Computed values

formula; symmetry; system; method; result
BaVNiP2 (100) surface; I-4m2; film thickness 7.7 Å; GGA-PBEsol; "electronic DOS in a window of about ±0.2 eV centered on the Fermi energy 0.468 states/eV per atom; spin polarization near the Fermi level 47.88 %; highest spin moment of any atom 1.492 μB"
NiSn (10-10) surface; P6/mmm; film thickness 10.6 Å; HISS; electronic DOS in a window of about ±0.2 eV centered on the Fermi energy 0.418 states/eV per atom